First-principles data

According to r²SCAN, SrMg2Ti2O7 (space group Imm2) (-3% uniaxial strain along [100]) has a lowest optical phonon at the zone centre (negative if imaginary) of 113.1 cm⁻¹, a mean electronic relative permittivity of 4.504 and a long-wavelength refractive index (mean over directions) of 2.122.